Calculated properties

aqueous cleavage of the Si-Sb bond of SiF3-SbH2 (a cluster model of antimony-doped silicon) by HF, 3 further explicit waters, etchant at 1 mol/L, associative path; r2SCAN-D4/SMD//B3LYP-D4 (remark: this method missed its lab check; the change with temperature is unreliable); log10 of the reaction rate per bond in 1/s from the Eyring equation at 80 °C with 1 M etchant: 3.5
2H-AlN, complex of a scandium atom occupying an aluminum lattice site and the nitrogen self-interstitial, charge +1, spin 1, about Cs symmetry, nucleus: Al with 4 N at 1.86 to 1.94 Å, 4.41 Å from the atom with the most spin; DD-PBE0 on HSE06 geometries (remark: the isotropic part lacks core polarization); a_iso(²⁷Al): 2.96 MHz; b(²⁷Al) = (A∥ − A_iso)/2: 0.50 MHz
wurtzite ZnO, complex of a silver atom occupying a zinc lattice site and a missing oxygen atom, in its lowest form at each charge; HSE06 (remark: not checked against measurements); relaxation volume for q = -1, EF at the VBM: -3.1 Å³; relaxation volume in charge state -1 with the Fermi level at the conduction band minimum: -5.7 Å³; biaxial strain coefficient of the formation energy ((001) plane, tensile strain positive) in charge state -1, Fermi energy at the valence-band maximum: 54 meV/%; dE_f/dε for uniaxial stress ∥ [100] (ε > 0 in tension, q = -1, EF = E_VBM, min. over orientations): 14 meV/%; maximum strain derivative of the defect formation energy over orientations, uniaxial tension along [100], charge state -1, Fermi level at the VBM: 16 meV/%
clean Ir(111), O atom (in CO; bonded to C) of reacted Co(CO)3(NO) (split into C2CoNO3 (on Ir) and CO (on Ir)), coverage 0.98 per nm²; r2SCAN+rVV10 (remark: other products may be lower); bond length d(O-C): 1.15 Å; z − z(top heavy atom of the adsorbate-free surface): 3.2 Å
o-HfO2 (Pca21), complex of a carbon atom occupying an oxygen lattice site and a missing oxygen atom, charge +1, spin 1/2, on the O site with 4 Hf at a mean 2.18 Å and the O site with 4 Hf at a mean 2.18 Å, about C1 symmetry, nucleus: C with 4 Hf at 2.15 to 2.44 Å, part of the defect and with the most spin; DD-PBE0 on HSE06 geometries (remark: this charge is never the stable one; the electron may be partly the host's own); isotropic ¹³C hyperfine coupling constant: 37.9 MHz; ¹³C anisotropic hyperfine parameter b (A∥ = a + 2b): 57.5 MHz; net spin within the atom's Voronoi cell: 0.688 electrons
HfSiO4 (I41/amd), La on Hf's site, charge +1, spin 1, about C1 symmetry, nucleus: O with 1 Si at 1.60 Å, 1 Hf at 2.12 Å and 1 La at 2.44 Å, 2.41 Å from the atom with the most spin; HSE06 (remark: the defect's images may have set the spin's place); ¹⁷O principal hyperfine coupling constant (smallest in magnitude): 5.34 MHz; ¹⁷O principal hyperfine coupling constant (middle by magnitude): 5.51 MHz; ¹⁷O principal hyperfine coupling constant (largest in magnitude): -19.1 MHz; core-polarisation term of the isotropic ¹⁷O HFCC: 6.87 MHz
4H-SiC (space group P6₃mc) in which Cd replaces 2.78% of the C atoms (1.3×10²¹ cm⁻³), periodic array of neutral dopants, site beside 4 Si (hexagonal), at the undoped r2SCAN lattice, site symmetry 3m, no spin-orbit coupling; r2SCAN (remark: not checked against measurements; another form is close in energy, and other methods may prefer it); calculated mean position of the Cd p gap level above E_VBM: 1.95 eV; calculated lowest energy of the Cd-derived p level in the gap, relative to the valence band maximum: 1.53 eV; calculated E_top(Cd p gap level) − E_VBM: 2.58 eV; occupation of the Cd p level between the VBM and CBM: 72 %; Cd-projected weight of the Cd p-derived gap state: 29 %
α-cristobalite SiO2(101) with 4.9 single silanols per nm², band of the Hf-S stretch of SH bonded to Hf (mixed with the torsion of SH bonded to Hf; one mode per cell) at the reacting site after the step O-HfI3* + H2S → O-HfI2(SH)* + HI (earlier: HfI4 binds at O-H and loses I as HI), 1.6 nm² cell; PBEsol (remark: the product may have lower forms); mean bond length ⟨r⟩ of the stretching bonds: 2.459 Å
SiO2 (amorphous, Si:OH = 6:1, model formula Si36O75H6), one NH3 molecule, at one cell's bottleneck, centred 2.04 Å from the nearest atom of the undisturbed glass, closest contact H to O 2.18 Å; r2SCAN+rVV10 (remark: not checked against measurements; the glass is a bond-switching model; one of the path's saddles is unconfirmed, so the barrier may be too low; a lower path may be missing); permeation barrier (highest point on the lowest-barrier path through the glass, relative to the free gas): -0.11 eV; overall diffusion barrier along the optimal minimum-energy path (MEP) through the glass, referenced to the lowest-energy site: 0.73 eV; zero-point contribution to the permeation barrier: 0.06 eV
Pt(111) surface with a 1/4 ML (2×2) oxygen overlayer in fcc hollow sites, C atom (in C8H10O2Ru; bonded to 2 H, C and Ru; one of 2 alike) of the adsorbed product of the step Ru(dmbd)(CO)3 → Ru(dmbd)(CO)2* + CO* (dmbd = 2,3-dimethylbutadiene), coverage 0.94 per nm²; RPBE ΔSCF on r2SCAN+rVV10 geometries (remark: not checked against measurements; the program warned about the relaxation's electronic state; the product may have lower forms); core-level C 1s binding-energy shift (relative to C bonded to 2 H, C and Ru in gaseous Ru(dmbd)(CO)3, after adding the adsorbate-free surface's work function): -0.37 eV
RuSi (Pm-3m), Os migration by the vacancy mechanism, starting from Os on Si's site and a vacancy of Si, whose lowest pair has Os moved to Ru's site; PBEsol on r2SCAN geometries (remark: not checked against measurements; may not be converged with the cell's size; the host rearranges differently round the pair and the lone vacancy); Eb(solute–vacancy), with Eb > 0 for attraction: 0.60 eV
amorphous In-Zn oxide (In:Zn = 5:1), In atom (bonded to 4 O at 2.00 to 2.13 Å), defect-free, quenched sample 4; LAK on r2SCAN geometries (remark: such values missed their lab check, which had only other elements; a learned potential made the glass; the sign means little, as η is near 1); C_Q(¹¹⁵In): -201 MHz